First-principles data

We ran one-shot HSE06 on r²SCAN+rVV10 orbitals and geometries on a free-standing (110) film of 4 cation layers cut from rutile (P42/mnm) SnO2 (2×1 cell, with 2 × (O replaced by NH) on each face per 43 Å² cell) (remark: not checked against measurements; sensitive to the arrangement of H) and found that its change in ionisation energy from the bare film (from the bulk band edge, mean of both faces) is -1.67 eV. When the reaction of HF(aq) with the low-k SiOCH model cluster Si(OSiH$_{3}$)$_{2}$(OH)-CH$_{3}$ that cleaves the Si–C bond (explicit solvation by 3 further H2O, 1 mol dm⁻³ etchant, by an associative mechanism) is calculated with r²SCAN-D4/SMD//B3LYP-D4 (remark: this method missed its lab check), the Gibbs energy of the reactant complex relative to the separated reactants (25 °C) is 22.0 kJ/mol, the Gibbs energy of the first transition state relative to the separated reactants (Si-F forms and 2 H transfers, 25 °C) is 59.7 kJ/mol, the Gibbs energy of the intermediate relative to the separated reactants (adduct, 25 °C) is 55.9 kJ/mol, the Gibbs energy of the second transition state relative to the separated reactants (Si-C breaks and H transfer, 25 °C) is 153.3 kJ/mol and the Gibbs energy of the product complex relative to the separated reactants (25 °C) is -86.3 kJ/mol.